DFT results

crystal; space group; theory; net spin moment [μB/atom]
GeCr2SiTe6; R3; LDA+U; 0.60